Simulation summary

* elementary step SiCl₂F₂* → SiCl₂F* + F* on the Si-terminated (011) surface of MnP-type RhSi (axes b < a < c): harmonic transition-state theory on r²SCAN+rVV10//rev-vdW-DF2 (remark: the same calculation in rev-vdW-DF2 missed its lab check on barriers; further bonds break past the saddle) log10(kf/s⁻¹) at 200 °C 3.3, log10(kf/s⁻¹) at 300 °C 4.8, log10(kf/s⁻¹) at 400 °C 5.9, common logarithm of the rate constant of the back reaction in s⁻¹ per site, at 300 °C and unit coverages -4.9, log10 of the reaction probability per incident gas molecule at 300 °C -7.6
* the reaction Ti(N(CH3)2)(NH2)(Cp)* → Ti(N(CH3)2)Cp(NH)* + H* on N/Ti-terminated TiN(100): harmonic transition-state theory on rev-vdW-DF2 (remark: this method missed its lab check on barriers) log10(kf/s⁻¹) at 200 °C 4.2, log10(kf/s⁻¹) at 300 °C 5.7, log10(kf/s⁻¹) at 400 °C 6.7, common logarithm of the rate constant of the back reaction in s⁻¹ per site, at 300 °C and unit coverages 7.5
* reaction Al(CH₃)₃Br(a) → Al(CH₃)₃(a) + Br(a) on Al-terminated γ-TiAl(110): harmonic transition-state theory on optB88-vdW//rev-vdW-DF2 (remark: the same calculation in rev-vdW-DF2 missed its lab check on barriers; only an estimate, as no saddle converged) log10(kf/s⁻¹) at 200 °C 9.2, log10(kf/s⁻¹) at 300 °C 9.9, log10(kf/s⁻¹) at 400 °C 10.4, common logarithm of the rate constant of the back reaction in s⁻¹ per site, at 300 °C and unit coverages 9.1
* reaction Ir(acac)* → Ir(CH3C(O)CC(CH3)O)* + H* on Ir(211), acac: acetylacetonate: harmonic transition-state theory on rev-vdW-DF2 (remark: this method missed its lab check on barriers) log10(kf/s⁻¹) at 200 °C 6.5, log10(kf/s⁻¹) at 300 °C 7.7, log10(kf/s⁻¹) at 400 °C 8.6, common logarithm of the rate constant of the back reaction in s⁻¹ per site, at 300 °C and unit coverages 3.5